Ti₂Pt₂In, film, in (100) orientation,, about 7 Å thick (on the ordered crystal's own axes), with Cu for the outermost Pt by r2SCAN -> density of states N(E) averaged over approximately EF ± 0.2 eV 0.821 states/eV per atom, degree of spin polarisation around EF 1.42 %, max. atomic spin moment ms 0.675 Bohr magnetons
TiPd, film, in (010) orientation,, about 11 Å thick (on the ordered crystal's own axes) by PBEsol -> density of states N(E) averaged over approximately EF ± 0.2 eV 1.358 states/eV per atom
Pt₄Pd₄Bi(100) in I4/mmm, #139, 12.7 Å film by HISS -> density of states N(E) averaged over approximately EF ± 0.2 eV 0.557 states/eV per atom
LaPdCuSn2 in P21/m, (100) surface, 9.1 Å film by HSE06 -> density of states N(E) averaged over approximately EF ± 0.2 eV 0.502 states/eV per atom
Pd2Sn4Sb in R-3m by r²SCAN+SOC -> density of states N(E) averaged over approximately EF ± 0.2 eV 0.485 states/eV per atom
Co2Pd3 in R-3m by N12 -> density of states N(E) averaged over approximately EF ± 0.2 eV 1.258 states/eV per atom, degree of spin polarisation around EF -51.34 %, max. atomic spin moment ms 1.785 Bohr magnetons
Sc4PtCu2Ga in R-3m by r²SCAN+SOC -> density of states N(E) averaged over approximately EF ± 0.2 eV 0.640 states/eV per atom
Ta₄Rh(110) in I4/m, #87, 10.1 Å film by HSE12+SOC -> density of states N(E) averaged over approximately EF ± 0.2 eV 0.749 states/eV per atom
Co2CuSn4 in R-3m by PBEsol -> density of states N(E) averaged over approximately EF ± 0.2 eV 0.542 states/eV per atom, arithmetic mean of the Voigt and Reuss shear moduli 49.52 GPa, E_VRH 129.3 GPa, single-crystal elastic constant C11 164.4 GPa, single-crystal elastic constant C12 87.96 GPa, single-crystal elastic constant C13 78.32 GPa
Mg₂GaGe in P2₁/m, #11 by HSE06 -> density of states N(E) averaged over approximately EF ± 0.2 eV 0.177 states/eV per atom
TaNi₃, film, in (0001) orientation,, about 13 Å thick, with Cu for the outermost Ni by PBEsol -> density of states N(E) averaged over approximately EF ± 0.2 eV 1.003 states/eV per atom
HfZrAsP in P-6m2, (11-20) surface, 5.5 Å film by PBEsol -> density of states N(E) averaged over approximately EF ± 0.2 eV 0.422 states/eV per atom
HfMnIr₂(110) in Fm3̄m, #225, 6.7 Å film by v2-sregTM -> density of states N(E) averaged over approximately EF ± 0.2 eV 0.730 states/eV per atom, degree of spin polarisation around EF 24.26 %, max. atomic spin moment ms 3.980 Bohr magnetons
Fe₂CoPt₂Ni in P4mm, #99 by mTASK -> density of states N(E) averaged over approximately EF ± 0.2 eV 0.785 states/eV per atom, degree of spin polarisation around EF -70.72 %, max. atomic spin moment ms 3.432 Bohr magnetons
Zr₂RhAu₆(001) in C2/m, #12, 12.5 Å film by TASK -> density of states N(E) averaged over approximately EF ± 0.2 eV 0.480 states/eV per atom
ZrNiGa(101̄0) in P6̄2m, #189, 11.8 Å film by r²SCAN+SOC -> density of states N(E) averaged over approximately EF ± 0.2 eV 0.604 states/eV per atom
SrCo2Ga2 in P4/nmm, (100) surface, 8.3 Å film by PBEsol -> density of states N(E) averaged over approximately EF ± 0.2 eV 0.829 states/eV per atom, degree of spin polarisation around EF -38.98 %, max. atomic spin moment ms 1.238 Bohr magnetons
Fe5Pd7 in C2/m, (100) surface, 6.6 Å film by PBEsol -> density of states N(E) averaged over approximately EF ± 0.2 eV 0.972 states/eV per atom, degree of spin polarisation around EF -55.95 %, max. atomic spin moment ms 3.204 Bohr magnetons
Ti₂Ru(110) in Cmcm, #63, 8.9 Å film by PBEsol -> density of states N(E) averaged over approximately EF ± 0.2 eV 0.986 states/eV per atom
Mg₃Ir₂CuIn₃(101̄0) in P6̄2m, #189, 19.8 Å film by r²SCAN+D3(BJ)-ATM (remark: doubtful) -> density of states N(E) averaged over approximately EF ± 0.2 eV 0.382 states/eV per atom
FeCo₂Pt₅Ni₂(110) in P4/mmm, #123, 3.8 Å film by HSE06 (remark: doubtful: the cells may be in different spin or electronic states, so their differences needn't come from the stated change) -> density of states N(E) averaged over approximately EF ± 0.2 eV 0.335 states/eV per atom, degree of spin polarisation around EF -25.27 %, max. atomic spin moment ms 3.575 Bohr magnetons
AgSnBi(110) in I4mm, #107, 11.9 Å film by WC -> density of states N(E) averaged over approximately EF ± 0.2 eV 0.395 states/eV per atom
Mo₂CoNi(100) in I4/mmm, #139, 3.7 Å film by r2SCAN (remark: doubtful) -> density of states N(E) averaged over approximately EF ± 0.2 eV 1.044 states/eV per atom
Rh₃Zn₂Sb(112̄0) in P3̄m1, #164, 8.7 Å film by r2SCAN -> density of states N(E) averaged over approximately EF ± 0.2 eV 0.457 states/eV per atom
LaGaAl₃(100) in I4mm, #107, 8.5 Å film by BEEF-vdW -> density of states N(E) averaged over approximately EF ± 0.2 eV 0.485 states/eV per atom
LaPdCuGa in R3m, (11-20) surface, 6.5 Å film by AM05 -> density of states N(E) averaged over approximately EF ± 0.2 eV 0.733 states/eV per atom
TiNbO4, (110) film, about 7 Å thick ({100} on the underlying tetragonal axes), with S for the outermost O by HSE06 -> density of states N(E) averaged over approximately EF ± 0.2 eV 0.248 states/eV per atom
Zr₂Ge in I4/mcm, #140 by MS-B86bl -> density of states N(E) averaged over approximately EF ± 0.2 eV 0.500 states/eV per atom
V₃Mo₂Pd(110) in P4/mmm, #123, 8.7 Å film by r2SCAN -> density of states N(E) averaged over approximately EF ± 0.2 eV 0.908 states/eV per atom
CaPdPtGe₂(100) in I4̄m2, #119, 8.6 Å film by LDA -> density of states N(E) averaged over approximately EF ± 0.2 eV 0.517 states/eV per atom
NiAu₅Cu₆(010) in Cmmm, #65, 17.5 Å film by HSE06 -> density of states N(E) averaged over approximately EF ± 0.2 eV 0.203 states/eV per atom
ZrSe2 in P-6m2, sheet, 5 layers by rev-vdW-DF2 -> density of states N(E) averaged over approximately EF ± 0.2 eV 0.328 states/eV per atom